Calculated properties

[DLPNO-CCSD(T)/CBS//B3LYP-D4 plus ωB97M-V/SMD solvation] aqueous-phase reaction between H₂O₂ and InCl₂(AsH₂)(H₂O) forming H₂O and InCl₂(OAsH₂)(H₂O), undissociated molecules at 1 mol/L in pure water, no explicit solvent (remark: checked against only a few measurements): reaction Gibbs energy ΔrG at 25 °C = -270.3 kJ mol⁻¹
[ωB97M-V/SMD//B3LYP-D4] aqueous-phase reaction between H₂O₂ and GeH₂F(SiH₃) forming H₂O and GeHF(OH)(SiH₃), undissociated molecules at 1 mol/L in pure water, no explicit solvent (remark: checked against only a few measurements): reaction Gibbs energy ΔrG at 25 °C = -377.6 kJ mol⁻¹, electronic reaction energy ΔE = -393.0 kJ mol⁻¹
[PBE0-D3(BJ)/SMD//B3LYP-D4] reaction of Sn(OH)₃(OSn(OH)₃) with HF in water to yield SnF(OH)₃ and Sn(OH)₄, undissociated molecules at 1 mol/L in pure water, no explicit solvent (remark: checked against only a few measurements; the continuum hydrates HF too weakly): reaction Gibbs energy ΔrG at 25 °C = -34.4 kJ mol⁻¹
[DLPNO-CCSD(T)/CBS//B3LYP-D4 plus ωB97M-V/SMD solvation] aqueous-phase reaction between SiF(GeH₃)₃ and H₂O forming SiF(OH)(GeH₃)₂ and GeH₄, undissociated molecules at 1 mol/L in pure water, no explicit solvent (remark: checked against only a few measurements): reaction Gibbs energy ΔrG at 25 °C = -82.4 kJ mol⁻¹
[ωB97M-V/C-PCM//B3LYP-D4] reaction of Hf(NH₂)₃(NHHf(NH₂)₃) with HF in water to yield HfF(NH₂)₃ and Hf(NH₂)₄, undissociated molecules at 1 mol/L in pure water, no explicit solvent (remark: checked against only a few measurements): reaction Gibbs energy ΔrG at 25 °C = -110.5 kJ mol⁻¹
[ωB97M-V/C-PCM//B3LYP-D4] aqueous-phase reaction between HF and Si(GeH₃)₃(OSiH₃) forming SiF(GeH₃)₂(OSiH₃) and GeH₄, undissociated molecules at 1 mol/L in pure water, no explicit solvent (remark: checked against only a few measurements): reaction Gibbs energy ΔrG at 25 °C = -119.3 kJ mol⁻¹
[ωB97M-V/C-PCM//B3LYP-D4] aqueous-phase reaction between CH₃C(O)OOH and GeF₂(SiH₃)₂ forming CH₃COOH and GeF₂(SiH₃)(OSiH₃), undissociated molecules at 1 mol/L in pure water, no explicit solvent (remark: checked against only a few measurements): reaction Gibbs energy ΔrG at 25 °C = -452.3 kJ mol⁻¹
[r²SCAN-D4/SMD//B3LYP-D4] the aqueous reaction HF + GeH(GeH3)(SiH3)2 → GeHF(GeH3)(SiH3) + SiH4, undissociated molecules at 1 mol/L in pure water, no explicit solvent (remark: checked against only a few measurements; the continuum hydrates HF too weakly): reaction Gibbs energy ΔrG at 25 °C = -24.6 kJ mol⁻¹
[ωB97M-V/C-PCM//B3LYP-D4] the aqueous reaction H3PO4 + GeH2(SiH3)2 → P(O)(OH)2(OGeH2SiH3) + SiH4, undissociated molecules at 1 mol/L in pure water, no explicit solvent (remark: checked against only a few measurements): reaction Gibbs energy ΔrG at 25 °C = -14.7 kJ mol⁻¹
[LC-ωPBE-D3(BJ)/SMD//B3LYP-D4] aqueous-phase reaction between Si(OH)₂(CH₃)(NHSiH₃) and HF forming SiF(OH)₂(CH₃) and SiH₃(NH₂), undissociated molecules at 1 mol/L in pure water, no explicit solvent (remark: checked against only a few measurements; the continuum hydrates HF too weakly): reaction Gibbs energy ΔrG at 25 °C = -72.3 kJ mol⁻¹
[LC-ωPBE-D3(BJ)/SMD//B3LYP-D4] aqueous-phase reaction between SiF₄ and H₂O₂ forming HF and SiF₃(OOH), undissociated molecules at 1 mol/L in pure water, no explicit solvent (remark: checked against only a few measurements; the continuum hydrates HF too weakly): reaction Gibbs energy ΔrG at 25 °C = 54.1 kJ mol⁻¹
[ωB97M-V/C-PCM//B3LYP-D4] aqueous-phase reaction between Br₂ and InCl₂(SbH₂)(H₂O) forming SbH₂Br and InBrCl₂(H₂O), undissociated molecules at 1 mol/L in pure water, no explicit solvent (remark: checked against only a few measurements): reaction Gibbs energy ΔrG at 25 °C = -205.5 kJ mol⁻¹
[DLPNO-CCSD(T)/CBS//B3LYP-D4 plus ωB97M-V/SMD solvation] reaction Sn(OH)₃(OSn(OH)₃) + H₂O = 2 Sn(OH)₄ in aqueous medium, undissociated molecules at 1 mol/L in pure water, no explicit solvent (remark: checked against only a few measurements): reaction Gibbs energy ΔrG at 25 °C = -8.0 kJ mol⁻¹
[PBE0-D3(BJ)/SMD//B3LYP-D4] reaction of Ti(OH)₃(NHTi(OH)₃) with NH₂OH in water to yield Ti(OH)₃(ONH₂) and Ti(OH)₃(NH₂), undissociated molecules at 1 mol/L in pure water, no explicit solvent (remark: checked against only a few measurements): reaction Gibbs energy ΔrG at 25 °C = -100.5 kJ mol⁻¹
[ωB97M-V/C-PCM//B3LYP-D4] aqueous conversion of H₃PO₄ and Si(OH)₃(CH₂SiH₃) into SiH₃(CH₃) and Si(OH)₃(OP(O)(OH)₂), undissociated molecules at 1 mol/L in pure water, no explicit solvent (remark: checked against only a few measurements): reaction Gibbs energy ΔrG at 25 °C = -96.1 kJ mol⁻¹
[ωB97M-V/SMD//B3LYP-D4] the aqueous reaction SiHF(SiH3)2 + H2O → SiHF(OH)(SiH3) + SiH4, undissociated molecules at 1 mol/L in pure water, no explicit solvent (remark: checked against only a few measurements): reaction Gibbs energy ΔrG at 25 °C = -112.5 kJ mol⁻¹, electronic reaction energy ΔE = -98.6 kJ mol⁻¹